reaction Ru(acac)* + O* → Ru(CH3C(O)CHC(CH2)O)* + OH* on Ru(10-11), acac: acetylacetonate | rev-vdW-DF2 (remark: this method missed its lab check; close to its periodic image, so may depend on the cell's size; the barrier may be too low, as DFT didn't follow the whole path) | barrier height from the separately adsorbed reactants: 1.14 eV
reaction MoH(NH2)Cp2* + H* → Mo(NH2)Cp2* + H2* on Mo/N-terminated β-Mo2N(001) | RPBE//rev-vdW-DF2 (remark: further bonds break past the saddle) | barrier height from the separately adsorbed reactants: 1.22 eV
reaction Ir(acac)* + O* → Ir* + CH3C(O)2CHC(CH3)O* on Ir(111), acac: acetylacetonate | r2SCAN+rVV10//rev-vdW-DF2 (remark: the same calculation in rev-vdW-DF2 missed its lab check; the saddle is only one stage's, and another may be higher; DFT didn't follow the whole path) | barrier height from the separately adsorbed reactants: 1.87 eV
the reaction H2O* + I* → HI* + OH* on Mo(110) | r2SCAN+rVV10//rev-vdW-DF2 (remark: the same calculation in rev-vdW-DF2 missed its lab check) | barrier height from the separately adsorbed reactants: 1.38 eV
*MoO(OH)Br2 + *H → *MoOBr2 + *H2O on MoSi2(10-11) (hexagonal, Si-terminated) | optB88-vdW//rev-vdW-DF2 (remark: the same calculation in rev-vdW-DF2 missed its lab check; only an estimate, as no saddle converged) | barrier height from the separately adsorbed reactants: 1.27 eV
reaction Cu(CH3CH(CH2)CH3)* + H* → Cu* + CH3CH(CH3)CH3* on Al-terminated θ-CuAl2(001) | r2SCAN+rVV10//rev-vdW-DF2 (remark: the same calculation in rev-vdW-DF2 missed its lab check; a lower minimum lies just before the saddle) | barrier height from the separately adsorbed reactants: 0.57 eV
reaction Rh(acac)(CO)2* + O* → Rh(acac)(CO)* + CO2* on Rh(111) precovered with 5.1 O per nm², 1.57 nm² cell, acac: acetylacetonate | rev-vdW-DF2 (remark: this method missed its lab check on clean surfaces' barriers; the barrier may be too low, as DFT didn't follow the whole path; DFT didn't follow the whole path) | barrier height from the separately adsorbed reactants: 1.36 eV
the reaction W(OH)Cl4* + H* → WCl4* + H2O* on Si-terminated tetragonal WSi2(112) | optB88-vdW//rev-vdW-DF2 (remark: the same calculation in rev-vdW-DF2 missed its lab check; the surface itself rearranges; a lower path, on which other bonds change too, may exist; a much lower path may exist; only an estimate, as no saddle converged; a reactant or product has no intact minimum; further bonds break past the saddle) | barrier height from the separately adsorbed reactants: 2.98 eV
surface reaction CH3NC(CH3)NCH2* + O* ⟶ CH3NC(CH3)NCH* + OH* on the Ni(111) slab | r2SCAN+rVV10//rev-vdW-DF2 (remark: the same calculation in rev-vdW-DF2 missed its lab check) | barrier height from the separately adsorbed reactants: 1.21 eV
AlH(CH3)2F + RuF4 → Ru(CH3)F4 + AlH(CH3)F reaction with all species adsorbed on Al-terminated RuAl(100) | optB88-vdW//rev-vdW-DF2 (remark: the same calculation in rev-vdW-DF2 missed its lab check; the barrier may be too low, as DFT didn't follow the whole path) | barrier height from the separately adsorbed reactants: 1.39 eV
surface reaction SiN(CH3)2* + H* → HN(CH3)2* + Si* on the Si-terminated Mo5Si3(110) surface | optB88-vdW//rev-vdW-DF2 (remark: the same calculation in rev-vdW-DF2 missed its lab check; the saddle is only one stage's, and another may be higher; DFT didn't follow the whole path) | barrier height from the separately adsorbed reactants: 2.12 eV
the reaction Al(CH3)3Cl* + Ta(CH3)3Cl* → Ta(CH3)4Cl* + Al(CH3)2Cl* on Al-terminated Al3Ta(110) | r2SCAN+rVV10//rev-vdW-DF2 (remark: the same calculation in rev-vdW-DF2 missed its lab check; only an estimate, as no saddle converged) | barrier height from the separately adsorbed reactants: 1.41 eV
surface reaction CCCHCHO* + O* ⟶ CCCHCO* + OH* on the Cu(111) slab | RPBE//rev-vdW-DF2 | barrier height from the separately adsorbed reactants: 1.58 eV
reaction H2O* + O* → 2 OH* on Ni/Si-terminated NiSi(010) (axes b < a < c) | rev-vdW-DF2 (remark: this method missed its lab check) | barrier height from the separately adsorbed reactants: 0.14 eV
the reaction CHCHCO* + O* → CCHCO* + OH* on Co(0001) | RPBE//rev-vdW-DF2 | barrier height from the separately adsorbed reactants: 1.26 eV
TaCl5 + SiI3 → TaCl4 + SiClI3 reaction with all species adsorbed on Si-terminated TaSi2(10-12) | rev-vdW-DF2 (remark: this method missed its lab check; further bonds break past the saddle; the top lies below the separated reactants or products) | barrier height from the separately adsorbed reactants: 0.98 eV
the reaction Al(C2H5)3* + TiI4* → Al(C2H5)3I* + TiI3* on Al-terminated γ-TiAl(110) | rev-vdW-DF2 (remark: this method missed its lab check; an adsorbed state has a lower form, perhaps behind a barrier; a lower minimum lies just before the saddle; only an estimate, as no saddle converged; the top lies below the separated reactants or products) | barrier height from the separately adsorbed reactants: -0.68 eV
reaction CH3O* + NH3* → CH3OH* + NH2* on N-terminated ε-TaN(10-11) | optB88-vdW//rev-vdW-DF2 (remark: the same calculation in rev-vdW-DF2 missed its lab check) | barrier height from the separately adsorbed reactants: 1.30 eV
surface reaction CH3OH* + O* ⟶ CH3O* + OH* on the W(110) slab | RPBE//rev-vdW-DF2 (remark: a lower minimum lies just before the saddle) | barrier height from the separately adsorbed reactants: 0.52 eV